DFT results

SiO$_{2}$(101) (α-cristobalite, single SiOH: 4.9 nm⁻²), C atom (in C4H11NSi; bonded to 2 H and N) of the adsorbed product of the step O-SiMe2(NMe2)* + H → O-SiMe2(NMeCH2)* + H2 (earlier: SiMe2(NMe2)2 binds at O-H and loses NMe2 as HNMe2), at a coverage of 0.61/nm²; HSE06 ΔSCF on r2SCAN+rVV10 geometries (remark: its lab check passed, but had no case like this; the product may have lower forms; about the mean of a spin-split line); core-level C 1s binding energy (from the vacuum level of the adsorbate-free surface, calibrated to one measured line) 290.61 eV